First-principles data

[harmonic transition-state theory on r2SCAN+rVV10//rev-vdW-DF2] CH₂NCH* → CHNCH* + H* on Al/Ir-terminated IrAl(110) (remark: the same calculation in rev-vdW-DF2 missed its lab check on barriers): log₁₀ of the forward rate constant k_f (s⁻¹) at 200 °C = 10.5, log₁₀ of the forward rate constant k_f (s⁻¹) at 300 °C = 11.0, log₁₀ of the forward rate constant k_f (s⁻¹) at 400 °C = 11.3, log10 of the backward rate constant in site⁻¹ s⁻¹ at 300 °C and unit coverages = 4.7
[harmonic transition-state theory on optB88-vdW//rev-vdW-DF2] adsorbed RuF₂ + adsorbed H → adsorbed RuF + adsorbed HF on Al-terminated RuAl(100) (remark: the same calculation in rev-vdW-DF2 missed its lab check on barriers; only an estimate, as no saddle converged): log10 of the forward rate constant in s⁻¹ at 200 °C, per site at unit coverages = -5.0, log10 of the forward rate constant in s⁻¹ at 300 °C, per site at unit coverages = -1.7, log10 of the forward rate constant in s⁻¹ at 400 °C, per site at unit coverages = 0.7, log10 of the backward rate constant in site⁻¹ s⁻¹ at 300 °C and unit coverages = 11.7
[harmonic transition-state theory on rev-vdW-DF2] the reaction MoH2Cp2* → MoH2(Cp)* + (Cp)* on Si-terminated tetragonal MoSi2(112) (remark: this method missed its lab check on barriers; DFT didn't follow the whole path): log₁₀ of the forward rate constant k_f (s⁻¹) at 200 °C = 0.8, log₁₀ of the forward rate constant k_f (s⁻¹) at 300 °C = 2.9, log₁₀ of the forward rate constant k_f (s⁻¹) at 400 °C = 4.4, log10 γ at 300 °C, γ = reaction probability per gas-surface collision = -3.2
[harmonic transition-state theory on RPBE//rev-vdW-DF2] scission of surface-bound H₂ to 2 surface-bound H atoms on the Co/Si termination of CoSi(100): log₁₀ of the forward rate constant k_f (s⁻¹) at 200 °C = 9.1, log₁₀ of the forward rate constant k_f (s⁻¹) at 300 °C = 9.8, log₁₀ of the forward rate constant k_f (s⁻¹) at 400 °C = 10.4, log10 of the backward rate constant in site⁻¹ s⁻¹ at 300 °C and unit coverages = 11.6, log10 γ at 300 °C, γ = reaction probability per gas-surface collision = -1.6
[harmonic transition-state theory on r2SCAN+rVV10//rev-vdW-DF2] surface step CH₂CH* + O* → CH₂C* + OH* on the (211) face of rhodium (remark: the same calculation in rev-vdW-DF2 missed its lab check on barriers; the slab's lower magnetic state isn't used): log10 of the forward rate constant in s⁻¹ at 200 °C, per site at unit coverages = 4.9, log10 of the forward rate constant in s⁻¹ at 300 °C, per site at unit coverages = 6.3, log10 of the forward rate constant in s⁻¹ at 400 °C, per site at unit coverages = 7.3, log10 of the backward rate constant in site⁻¹ s⁻¹ at 300 °C and unit coverages = -0.2
[harmonic transition-state theory on rev-vdW-DF2] the reaction SiI3CH3* → CH3* + SiI3* on Si-terminated C54-TiSi2(111) (remark: this method missed its lab check on barriers; only an estimate, as no saddle converged): log₁₀ of the forward rate constant k_f (s⁻¹) at 200 °C = 1.2, log₁₀ of the forward rate constant k_f (s⁻¹) at 300 °C = 3.4, log₁₀ of the forward rate constant k_f (s⁻¹) at 400 °C = 5.0, log10 of the backward rate constant in site⁻¹ s⁻¹ at 300 °C and unit coverages = -1.3, log10 γ at 300 °C, γ = reaction probability per gas-surface collision = -8.3
[harmonic transition-state theory on RPBE//rev-vdW-DF2] the reaction Nb(CH3O)5* → Nb(CH3O)4* + CH3O* on Si-terminated NbSi2(10-12) (remark: the saddle has no imaginary mode on a rigid slab): log₁₀ of the forward rate constant k_f (s⁻¹) at 200 °C = 13.0, log₁₀ of the forward rate constant k_f (s⁻¹) at 300 °C = 13.1, log₁₀ of the forward rate constant k_f (s⁻¹) at 400 °C = 13.1, log10 of the backward rate constant in site⁻¹ s⁻¹ at 300 °C and unit coverages = 5.8, log10 γ at 300 °C, γ = reaction probability per gas-surface collision = -9.6
[harmonic transition-state theory on optB88-vdW//rev-vdW-DF2] surface step RuCl* + H* → Ru* + HCl* on the Ru(0001) surface (remark: the same calculation in rev-vdW-DF2 missed its lab check on barriers; probably too high; only an estimate, as no saddle converged): log10 of the forward rate constant in s⁻¹ at 200 °C, per site at unit coverages = -5.8, log10 of the forward rate constant in s⁻¹ at 300 °C, per site at unit coverages = -2.2, log10 of the forward rate constant in s⁻¹ at 400 °C, per site at unit coverages = 0.4, log10 of the backward rate constant in site⁻¹ s⁻¹ at 300 °C and unit coverages = 13.1